DFT results

Compound	Symmetry	System	Theory	Remark	Result
Mn2Cl2BrI	Cm	neutral chlorine monovacancy (site 2 of 2), cell size N_atoms = 24	rVV10	-	net magnetic moment of the simulation cell (spin only) 0.985 Bohr magnetons; maximum spin magnetic moment on a single atom 4.472 Bohr magnetons
zinc-blende HgTe	-	rhodium substituting for mercury, 1 out of 16	PBEsol	doubtful	net magnetic moment of the simulation cell (spin only) 1 Bohr magnetons; maximum spin magnetic moment on a single atom 0.415 Bohr magnetons
delafossite AgAlO2	R-3m	chromium substituting for silver, doped with 7.69% chromium	PBEsol	-	net magnetic moment of the simulation cell (spin only) 5 Bohr magnetons; maximum spin magnetic moment on a single atom 3.326 Bohr magnetons
tetragonal spinel ZnV2O4	-	cobalt substituting for zinc, 1 out of 4	HSE06	not the ground state	net magnetic moment of the simulation cell (spin only) 19 Bohr magnetons; maximum spin magnetic moment on a single atom 2.636 Bohr magnetons
In2Ga3P5	I-4m2	neutral Ga vacancy (site 2 of 2), 30-atom cell	r2SCAN	-	net magnetic moment of the simulation cell (spin only) 2.925 Bohr magnetons; maximum spin magnetic moment on a single atom 0.343 Bohr magnetons
TeO3	R-3c	palladium substituting for tellurium, 1 out of 8	mBJ	-	net magnetic moment of the simulation cell (spin only) 2 Bohr magnetons; maximum spin magnetic moment on a single atom 0.252 Bohr magnetons
Ga7AlP7As	Cm	germanium substituting for phosphorus (site 1 of 7), 1 out of 14	HSE06	doubtful	net magnetic moment of the simulation cell (spin only) 0.000 Bohr magnetons; maximum spin magnetic moment on a single atom 0.000 Bohr magnetons
K2NiF4-type Ca2SiO4	I4/mmm	manganese substituting for silicon, 1 out of 5	r2SCAN	-	net magnetic moment of the simulation cell (spin only) 3 Bohr magnetons; maximum spin magnetic moment on a single atom 2.499 Bohr magnetons
BeZnS2	P-4m2	P substituting for S, 1 in 16	r²SCAN+D3(BJ)-ATM	-	net magnetic moment of the simulation cell (spin only) 1 Bohr magnetons; maximum spin magnetic moment on a single atom 0.288 Bohr magnetons
TlMnAlF6	P312	oxygen substituting for fluorine, 1 out of 18	r2SCAN	-	net magnetic moment of the simulation cell (spin only) 14 Bohr magnetons; maximum spin magnetic moment on a single atom 4.424 Bohr magnetons
Sr2P2O7	C2/m	tin substituting for phosphorus, doped with 25% tin	SCAN	-	net magnetic moment of the simulation cell (spin only) 1 Bohr magnetons; maximum spin magnetic moment on a single atom 0.175 Bohr magnetons
AgGeSiP3	Cm	iron substituting for germanium, doped with 25% iron	WC	doubtful	net magnetic moment of the simulation cell (spin only) 0.665 Bohr magnetons; maximum spin magnetic moment on a single atom 0.539 Bohr magnetons
SrVSi2O7	P2_1/m	aluminum substituting for vanadium, 1 out of 4	MS0	doubtful: the moment doesn't fit the electron count, so bands are partly filled on this k-mesh	net magnetic moment of the simulation cell (spin only) 2.252 Bohr magnetons; maximum spin magnetic moment on a single atom 0.784 Bohr magnetons
Sr2TiO3F2	P4/nmm	vanadium substituting for titanium, doped with 25% vanadium	PBEsol	-	net magnetic moment of the simulation cell (spin only) 0.920 Bohr magnetons; maximum spin magnetic moment on a single atom 0.658 Bohr magnetons
GaAl2As3	P3m1	silicon substituting for arsenic (next to 1 Al and 3 Ga), 1 out of 12	HSE06	doubtful	net magnetic moment of the simulation cell (spin only) 0.000 Bohr magnetons; maximum spin magnetic moment on a single atom 0.000 Bohr magnetons
GaAlSe3	-	neutral gallium monovacancy in a sheet, cell size N_atoms = 30	PBEsol	doubtful	net magnetic moment of the simulation cell (spin only) 0.333 Bohr magnetons; maximum spin magnetic moment on a single atom 0.056 Bohr magnetons
Al2O3	Pbcn	arsenic substituting for oxygen (site 1 of 2), 1 out of 24	r²SCAN+D3(BJ)	-	net magnetic moment of the simulation cell (spin only) 1 Bohr magnetons; maximum spin magnetic moment on a single atom 0.310 Bohr magnetons
In2Ge2O7	Fd-3m	calcium substituting for indium, 1 out of 8	mBEEF	-	net magnetic moment of the simulation cell (spin only) 1 Bohr magnetons; maximum spin magnetic moment on a single atom 0.072 Bohr magnetons
CdI2-type HfS2	-	copper substituting for hafnium, 1 out of 9	r²SCAN+rVV10	doubtful: the moment doesn't fit the electron count, so bands are partly filled on this k-mesh	net magnetic moment of the simulation cell (spin only) 2.111 Bohr magnetons; maximum spin magnetic moment on a single atom 0.507 Bohr magnetons
Mg2Al2Se5	P-3m1	tin substituting for aluminum, 1 out of 8	HSE06+D3(BJ)	doubtful	net magnetic moment of the simulation cell (spin only) 0.500 Bohr magnetons; maximum spin magnetic moment on a single atom 0.113 Bohr magnetons
Ti3CoS6	R-3	neutral titanium monovacancy (site 1 of 2), cell size N_atoms = 30	LDA	doubtful: the result may owe much to the strain of another method's geometry	net magnetic moment of the simulation cell (spin only) 0.742 Bohr magnetons; maximum spin magnetic moment on a single atom 0.649 Bohr magnetons
K3Ag3As2	R-3m	germanium substituting for arsenic, 1 out of 8	HSE06	-	net magnetic moment of the simulation cell (spin only) 1 Bohr magnetons; maximum spin magnetic moment on a single atom 0.249 Bohr magnetons
LiH2N	-	neutral hydrogen monovacancy in a sheet, cell size N_atoms = 48	LDA	-	net magnetic moment of the simulation cell (spin only) 1 Bohr magnetons
YCuS2	P2_12_12_1	antimony substituting for sulfur (site 1 of 2), 1 out of 16	HSE06	doubtful	net magnetic moment of the simulation cell (spin only) 0.000 Bohr magnetons; maximum spin magnetic moment on a single atom 0.000 Bohr magnetons
double perovskite Ca3TeO6	-	silver substituting for calcium (6-fold site), 1 out of 12	optPBE-vdW	-	net magnetic moment of the simulation cell (spin only) 1.001 Bohr magnetons; maximum spin magnetic moment on a single atom 0.398 Bohr magnetons
Sn2HfF8	-	Ga substituting for Sn in a sheet, 1 in 8	BLYP	-	net magnetic moment of the simulation cell (spin only) 1 Bohr magnetons; maximum spin magnetic moment on a single atom 0.653 Bohr magnetons
Y2CBr2	R-3m	As substituting for C, 1 in 7	LDA	doubtful	net magnetic moment of the simulation cell (spin only) 0.000 Bohr magnetons; maximum spin magnetic moment on a single atom 0.000 Bohr magnetons
B8PAs6Sb	Cm	neutral arsenic monovacancy (site 4 of 6), cell size N_atoms = 32	r2SCAN	-	net magnetic moment of the simulation cell (spin only) 1 Bohr magnetons; maximum spin magnetic moment on a single atom 0.235 Bohr magnetons
Ga2Se2Te	Cc	neutral tellurium antisite on the gallium site (next to 3 Se and 1 Te), cell size N_atoms = 40	r2SCAN	-	net magnetic moment of the simulation cell (spin only) 1 Bohr magnetons; maximum spin magnetic moment on a single atom 0.216 Bohr magnetons
CsInBr2	C2/c	neutral bromine monovacancy, cell size N_atoms = 32	LDA	-	net magnetic moment of the simulation cell (spin only) 1 Bohr magnetons; maximum spin magnetic moment on a single atom 0.472 Bohr magnetons
fergusonite GdTaO4	C2/c	zirconium substituting for gadolinium, 1 out of 4	TASK	-	net magnetic moment of the simulation cell (spin only) 22 Bohr magnetons; maximum spin magnetic moment on a single atom 6.752 Bohr magnetons
Sr2CuCrO3S	P4/nmm	nickel substituting for copper, doped with 12.5% nickel	r2SCAN	-	net magnetic moment of the simulation cell (spin only) 25 Bohr magnetons; maximum spin magnetic moment on a single atom 2.440 Bohr magnetons